First-principles data

Compound, Symmetry, System, Method, Remark, Result, lab value
Sc2Ir6B, Fm-3m, -, PET-OMAD-S (machine-learned potential), -, polycrystalline longitudinal elastic wave velocity vl 4.981 km/s; transverse acoustic velocity vT in polycrystalline form 2.684 km/s; Debye temperature from elastic constants 369.6 K, -
GaPt₄Sc₅, P4/mmm, "(110) surface plane, 7.0 Å thick film", HSE, -, work function Φ 3.82 eV, -
Cu2GaAlTe4, I-42m, "neutral Cu-on-Al antisite, 32-atom cell, from the pure elements", r²SCAN, doubtful, formation energy E_f 1.13 eV, -
MoTaW, I4mm, "(110) surface plane, 13.5 Å thick film", r2SCAN+SOC, -, surface energy 3.18 J/m², -
La2Ni2GeSi, P-6m2, "(11-20) surface, 6.1 Å film", r²SCAN, -, surface energy 1.39 J/m², -
K4AuCuAs2, C2/m, "neutral Cu interstitial, 32-atom cell, from the pure elements", r2SCAN+SOC, doubtful: it includes the strain energy of another functional's geometry, formation energy E_f 2.23 eV, -
Y2PtAl6Ge4, R-3m, "neutral Pt-on-Ge antisite (7-fold site), 52-atom cell", GGA-PBEsol, -, DOS within ~0.4 eV of EF 0.266 states/eV per atom, -
NiPd, P3m1, -, SevenNet-l3i5 (machine-learned potential), -, C11 257.2 GPa; C12 132.8 GPa; C13 51.93 GPa; C33 140.6 GPa; C44 -46.38 GPa, -
MgPdGa, Pnma, "(100) surface, 5.8 Å film", MACE-MPA-0 (machine-learned potential), -, surface energy 0.91 J/m², -
Fr2Na3LiP2, Pm, -, GGA-PBEsol, doubtful: the gap is so narrow that the bands may be crossed or inverted, calculated band gap 0.14 eV, -
Br₆CsPbTl, P312, "(112̄0) surface plane, 7.5 Å thick film", HSE, -, calculated minimum direct band gap 2.975 eV, -
Fe₄Ni₈Y, C2/m, "neutral iron-on-nickel antisite (14-fold site), 26-atom supercell", HISS, -, DOS within ~0.4 eV of EF 0.158 states/eV per atom; spin polarization ratio near the Fermi energy 45.20 %; total spin magnetic moment of the cell 39.98 μB; largest on-site spin moment 3.431 μB, -
Sc4FeGa3, P4/mmm, -, GGA-PBEsol, without LO-TO splitting, highest optical phonon frequency at Γ 313 cm^-1, -
NbPtSi, Pnma, "(010) surface plane, 3.8 Å thick film", HSE, -, calculated band gap 0.00 eV, -
C₅Mo₂Si₃, Imm2, "(010) surface plane, 22.9 Å thick film", HSE12s, doubtful: it includes the strain energy of another functional's geometry, surface energy 1.73 J/m², -
Sb2Se2Te, R3m, "Ga substituting for Sb (next to 6 Se), 1 in 14", HSE, doubtful: it includes the strain energy of another functional's geometry, substitution energy -0.41 eV, -
AlBaIrO₆, P312, "(112̄0) surface plane, 5.1 Å thick film", TM, -, calculated minimum direct band gap 1.054 eV, -
Co₄TaW, P6₃mc, "(101̄0) surface plane, 12.1 Å thick film", EAM (force field), -, surface energy 2.47 J/m², -
Ru₂SiV, P4/mmm, "tantalum substitutional on vanadium, 1 out of 8", GGA-PBEsol, -, DOS within ~0.4 eV of EF 0.952 states/eV per atom; spin polarization ratio near the Fermi energy 40.45 %; largest on-site spin moment 0.814 μB, -
AlAs₄Ga₃, P2₁, "germanium substitutional on gallium (site 3 of 3), 1 out of 12", HSE, -, substitution energy 1.28 eV, -
Al₈Fe₅, I4̄3m, "thallium substitutional on aluminum (12-fold site), 1 out of 16", r²SCAN, -, DOS within ~0.4 eV of EF 0.384 states/eV per atom; spin polarization ratio near the Fermi energy -32.05 %; total spin magnetic moment of the cell 17.16 μB; largest on-site spin moment 2.266 μB, -
Nb₃Si₂, P4/mbm, "gadolinium substitutional on niobium (4-fold site), 1 out of 18", GGA-PBEsol, -, lattice constant a 6.770 Å; lattice constant c 3.465 Å; average distance from the impurity site to the 4 nearest atoms 2.733 Å; relative change in volume per atom 1.742 %, -
InSbSe, Cm, "free-standing 2D crystal, 1-layer-thick film", mTASK, "doubtful: the run may have ended in a false, metastable or unconverged electronic or spin state", IP 5.33 eV, -
MoNbW₂, Fm3̄m, "(110) surface plane, 4.5 Å thick film", SOGGA, -, DOS within ~0.2 eV of EF 1.027 states/eV per atom, -
AsGeMgP, I2₁2₁2₁, -, GGA-PBEsol, -, harmonic mean of the directional hole effective masses 0.209 m0; G_Hill 27.41 GPa; polycrystalline Young's modulus (Hill) 71.79 GPa; largest normal-mode wavenumber at the simulation cell's Brillouin-zone center 364.9 cm^-1; Poisson's ratio (Voigt–Reuss–Hill average) 0.310; polycrystalline longitudinal elastic wave velocity vl 5.242 km/s, -
CoFe₃Li₄O₈, C2/m, "neutral oxygen vacancy (site 2 of 3), 32 atoms per supercell, pure elements as reference", r2SCAN+rVV10, doubtful: it includes the strain energy of another functional's geometry, formation energy E_f 3.66 eV, -
RhTaZr₂, P4/mmm, "(110) surface plane, 9.3 Å thick film", HSE, -, calculated band gap 0.00 eV, -
IrY₈Zn₂, C2/m, -, r²SCAN, -, volume 26.7 Å³ per atom, -
In3Ga3Al2N8, C222, -, DSH, -, calculated largest gap near EF 2.630 eV; calculated E_gap (HOMO-LUMO) 2.630 eV, -
K₂SeSnTe, P2₁/m, -, GGA-PBEsol, -, conduction-band effective mass 0.33 m0, -
CdO, P6₃/mmc, "(0001) surface plane, 4.7 Å thick film", r2SCAN+rVV10, -, surface energy 0.77 J/m², "CdO (Fm-3m): mean surface energy 0.5 J/m² (rough surface enthalpy from heat of dissolution of powder, heat of solution calorimetry)"
O₁₁SrTa₄, P6₃22, "molybdenum substitutional on tantalum (site 2 of 2), 1 out of 8", HSE, doubtful, largest on-site spin moment 0.609 μB, -